| Crystal | Space group | Case | Theory | Result |
|---|---|---|---|---|
| Nb4CAs3 | P63/mmc | spin-orbit: if heavy | isotropic Eliashberg theory in r2SCAN | Tc from the isotropic Eliashberg equations using r2SCAN with any SOC correction applied 0.0 K |
| Ba-Ni-Cu compound Ba2Ni2Cu | P-3m1 | spin-orbit: if heavy | isotropic Eliashberg theory in r2SCAN | Tc from the isotropic Eliashberg equations using r2SCAN with any SOC correction applied 0.0 K |
| ScZrMo2C4 (scandium zirconium molybdenum carbide) | P-3m1 | spin-orbit: if heavy | isotropic Eliashberg theory in r2SCAN | Tc from the isotropic Eliashberg equations using r2SCAN with any SOC correction applied 15.4 K |
| Ni-Cu-Be compound NiCu3Be4 | Im-3m | spin-orbit: if heavy | isotropic Eliashberg theory in r2SCAN | Tc from the isotropic Eliashberg equations using r2SCAN with any SOC correction applied 0.1 K |
| ScHf4MoTc2O | P4/mmm | spin-orbit: if heavy | Eliashberg theory (on r2SCAN's linear response, with PBEsol's spin-orbit correction) | Tc from the isotropic Eliashberg equations using r2SCAN with any SOC correction applied 4.2 K; anisotropic Eliashberg Tc with the r2SCAN functional (incl. SOC correction, if any) 4.9 K; electron-phonon coupling constant λ 0.68; ω_log 15.7 meV; r2SCAN electronic specific heat coefficient γ, including any spin-orbit correction 26.57 mJ/(mol K²); clean-limit London penetration depth (r2SCAN, with any spin-orbit correction) 59 nm |
| Ba-Cu compound BaCu | P63/mmc | spin-orbit: if heavy | isotropic Eliashberg theory in r2SCAN | Tc from the isotropic Eliashberg equations using r2SCAN with any SOC correction applied 0.0 K |
| ScB2C2 | P4/mbm | spin-orbit: if heavy | isotropic Eliashberg theory in r2SCAN | Tc from the isotropic Eliashberg equations using r2SCAN with any SOC correction applied 1.2 K |
| Y3Ni2B6 (yttrium nickel boride) | Immm | spin-orbit: if heavy | isotropic Eliashberg theory in r2SCAN | Tc from the isotropic Eliashberg equations using r2SCAN with any SOC correction applied 0.7 K |
| CoNi4Zn2Si8 (cobalt nickel zinc silicide) | I-4m2 | spin-orbit: if heavy | isotropic Eliashberg theory in r2SCAN | Tc from the isotropic Eliashberg equations using r2SCAN with any SOC correction applied 0.2 K |
| NbSi2P4 | R3m | spin-orbit: if heavy | isotropic Eliashberg theory in r2SCAN | Tc from the isotropic Eliashberg equations using r2SCAN with any SOC correction applied 11.7 K |
| Pd-Be compound PdBe2 | Pnma | - | isotropic Eliashberg theory in r2SCAN | Tc from the isotropic Eliashberg equations using r2SCAN with any SOC correction applied 0.4 K |
| MgAl3 | P3m1 | - | isotropic Eliashberg theory in r2SCAN | Tc from the isotropic Eliashberg equations using r2SCAN with any SOC correction applied 1.3 K |
| ScZr6N8 | Fm-3m | - | isotropic Eliashberg theory in r2SCAN | Tc from the isotropic Eliashberg equations using r2SCAN with any SOC correction applied 1.9 K |
| Nb2MoPb5Te2 (niobium molybdenum lead telluride) | P4/mmm | spin-orbit: if heavy | Eliashberg theory (on r2SCAN's linear response, with PBEsol's spin-orbit correction) | Tc from the isotropic Eliashberg equations using r2SCAN with any SOC correction applied 6.3 K; anisotropic Eliashberg Tc with the r2SCAN functional (incl. SOC correction, if any) 7.0 K; electron-phonon coupling constant λ 1.63; Allen-Dynes logarithmic average frequency ωln (r2SCAN, any SOC correction included) 4.6 meV; r2SCAN electronic specific heat coefficient γ, including any spin-orbit correction 31.57 mJ/(mol K²); clean-limit London penetration depth (r2SCAN, with any spin-orbit correction) 74 nm |
| Nb3W | Cmme | spin-orbit: if heavy | Eliashberg theory (on r2SCAN's linear response, with PBEsol's spin-orbit correction) | Tc from the isotropic Eliashberg equations using r2SCAN with any SOC correction applied 12.0 K; anisotropic Eliashberg Tc with the r2SCAN functional (incl. SOC correction, if any) 12.6 K; electron-phonon coupling constant λ 1.18; ω_log 12.9 meV; r2SCAN electronic specific heat coefficient γ, including any spin-orbit correction 22.38 mJ/(mol K²); clean-limit London penetration depth (r2SCAN, with any spin-orbit correction) 41 nm |
| KPtSi2P | I4mm | spin-orbit: if heavy | Eliashberg theory (on r2SCAN's linear response, with PBEsol's spin-orbit correction) | Tc from the isotropic Eliashberg equations using r2SCAN with any SOC correction applied 8.0 K; anisotropic Eliashberg Tc with the r2SCAN functional (incl. SOC correction, if any) 8.8 K; r2SCAN electron-phonon coupling constant λ including any spin-orbit correction 0.83; Allen-Dynes logarithmic average frequency ωln (r2SCAN, any SOC correction included) 17.9 meV; r2SCAN electronic specific heat coefficient γ, including any spin-orbit correction 7.01 mJ/(mol K²); clean-limit London penetration depth (r2SCAN, with any spin-orbit correction) 70 nm |
| TiTa4B10 | P6/mmm | spin-orbit: if heavy | Eliashberg theory (on r2SCAN's linear response, with PBEsol's spin-orbit correction) | Tc from the isotropic Eliashberg equations using r2SCAN with any SOC correction applied 6.0 K; anisotropic Eliashberg Tc with the r2SCAN functional (incl. SOC correction, if any) 6.6 K; electron-phonon coupling constant λ 0.66; ω_log 27.5 meV; r2SCAN electronic specific heat coefficient γ, including any spin-orbit correction 15.85 mJ/(mol K²); clean-limit London penetration depth (r2SCAN, with any spin-orbit correction) 35 nm |
| Sc8O6N | Fm-3m | spin-orbit: if heavy | isotropic Eliashberg theory in r2SCAN | Tc from the isotropic Eliashberg equations using r2SCAN with any SOC correction applied 3.3 K |
| CuBe4 | I4/m | spin-orbit: if heavy | isotropic Eliashberg theory in r2SCAN | Tc from the isotropic Eliashberg equations using r2SCAN with any SOC correction applied 1.2 K |
| tetragonal V5Si3 | - | spin-orbit: if heavy | isotropic Eliashberg theory in r2SCAN | Tc from the isotropic Eliashberg equations using r2SCAN with any SOC correction applied 0.3 K |
| C15 CuBe2 | - | spin-orbit: if heavy | isotropic Eliashberg theory in r2SCAN | Tc from the isotropic Eliashberg equations using r2SCAN with any SOC correction applied 0.0 K |
| Ca2N (calcium nitride) | R-3m | - | isotropic Eliashberg theory in r2SCAN | Tc from the isotropic Eliashberg equations using r2SCAN with any SOC correction applied 0.0 K |
| Ti2NbC2N | P-3m1 | spin-orbit: if heavy | isotropic Eliashberg theory in r2SCAN | Tc from the isotropic Eliashberg equations using r2SCAN with any SOC correction applied 5.8 K |
| ω-Zr | - | - | isotropic Eliashberg theory in r2SCAN | Tc from the isotropic Eliashberg equations using r2SCAN with any SOC correction applied 2.0 K |